We ran DFT (PBEsol) on B2NP [I-42d] (at 6 GPa) and found that its lowest Γ-point phonon frequency excluding acoustic modes (imaginary reported as negative) is 393.0 cm⁻¹, its average κL at 300 K is 267.7 W/m-K, its κL (⊥ c, 300 K) is 276.9 W/m-K, its lattice thermal conductivity κL along c at 300 K is 249.3 W/m-K and its mean phonon thermal conductivity κph at 300 K, excluding phonon-isotope scattering is 289.6 W/m-K. When Ta₃Mn₃Ir₃Al₂Tl [Imm2] (under biaxial strain of -0.75% in the (001) plane) is calculated with DFT (PBEsol), the lowest Γ-point phonon frequency excluding acoustic modes (imaginary reported as negative) is 89.11 cm⁻¹. We ran hybrid DFT (HSE06) on AlRhPdZn [F-43m] and found that its lowest Γ-point phonon frequency excluding acoustic modes (imaginary reported as negative) is 166.0 cm⁻¹. We ran HSE06+D3 on GaPSe4 [P-42c] (at 0.5 GPa) and found that its lowest Γ-point phonon frequency excluding acoustic modes (imaginary reported as negative) is 40.76 cm⁻¹. We ran optB88-vdW on PtTe2 [Pnnm] and found that its lowest Γ-point phonon frequency excluding acoustic modes (imaginary reported as negative) is 35.76 cm⁻¹. We ran DFT (r2SCAN) on Mg₃CdS₃Se [Cm] and found that its lowest Γ-point phonon frequency excluding acoustic modes (imaginary reported as negative) is 58.87 cm⁻¹. When Be2Si [Fm-3m] is calculated with DFT (r2SCAN), the lowest Γ-point phonon frequency excluding acoustic modes (imaginary reported as negative) is 370.4 cm⁻¹. We ran DFT (r2SCAN) on hcp metallic silver (under biaxial strain of -2% in the (11-20) plane) and found that its lowest Γ-point phonon frequency excluding acoustic modes (imaginary reported as negative) is 65.27 cm⁻¹.